Computed values

N₂ adsorbed on the clean m-ZrO₂(1̄11) surface, undissociated, 0.75 molecules/nm² by r²SCAN+rVV10 → shortest bond from adsorbate N to surface Zr 2.58 Å, largest change in N-N bond length on adsorption 0.000 Å